First-principles data

We ran RPBE ΔSCF on r2SCAN+rVV10 geometries on a surface Mo atom (bonded to 10 Mo, and to O of the adsorbate; 0.1 Å above the adsorbate-free surface's top heavy atom; one of 6 alike) beside reacted H2O2 (split into 2 × OH (on Mo)) on Mo(110) (clean surface) (coverage 0.89 per nm²) (remark: other products may be lower) and found that its Mo 3d5/2 core-level binding energy relative to E_F (calibrated against one experimental peak) is 227.81 eV and its XPS chemical shift of Mo 3d5/2 from the substrate component is -0.09 eV.
We ran r2SCAN ΔSCF on r2SCAN+rVV10 geometries on a Mo atom (bonded to 2 O and 2 Cl, and to 2 O of the surface) of intact adsorbed MoO2Cl2 on clean monoclinic ZrO2(-111) slab (coverage 0.75 per nm²) (remark: its lab check passed, but had no case like this; its calibration, in a metal, may not carry over; at best metastable, as a reacted form is lower; less sure, as electrons probably drifted into a level that the hole pulls down; functionals disagree widely; less sure for a transition metal in a compound) and found that its Mo 3d5/2 XPS peak position on a binding-energy scale zeroed at the adsorbate-free surface's vacuum level and calibrated with one measured line is 237.38 eV.
We ran PBEsol ΔSCF on r2SCAN+rVV10 geometries on a Mo atom (in Cl2Mo; bonded to 2 Cl, and to 4 Ru of the surface) of the adsorbed product of the step MoCl3* → MoCl2* + Cl* (earlier: MoCl5 dissociates at its bond to Cl, then the fragment gives Cl to the face) on Ru(0001) (clean surface) (coverage 0.99 per nm²) (remark: its lab check passed, but had no case like this; its calibration, in a metal, may not carry over; the product may have lower forms; less sure for a transition metal in a compound) and found that its Mo 3d5/2 core-level binding energy relative to E_F (calibrated against one experimental peak) is 228.03 eV.
We ran r2SCAN ΔSCF on r2SCAN+rVV10 geometries on a Mo atom (in C10H24MoN3; bonded to 3 N, and to O of the surface) of the adsorbed product of the step O-H* + Mo(NtBu)2(NMe2)2 → O-Mo(NtBu)2(NMe2)* + HNMe2 on (101) face of alpha-cristobalite SiO2 carrying 4.9 hydroxyls per square nanometre as single silanols (coverage 0.61 per nm²) (remark: its lab check passed, but had no case like this; its calibration, in a metal, may not carry over; the product may have lower forms; less sure for a transition metal in a compound) and found that its Mo 3d5/2 XPS peak position on a binding-energy scale zeroed at the adsorbate-free surface's vacuum level and calibrated with one measured line is 236.14 eV.
We ran LAK ΔSCF on r2SCAN geometries on the mean line of the regular Mo atoms inside the electrode in a stack of amorphous Al2O3 between Mo(110) electrodes with 6.2 more O per nm² (remark: one small model of the interface; the stack has a lower, rebuilt form) and found that its Mo 3d5/2 core-level binding energy referenced to E_F and calibrated against one experimental peak is 228.12 eV.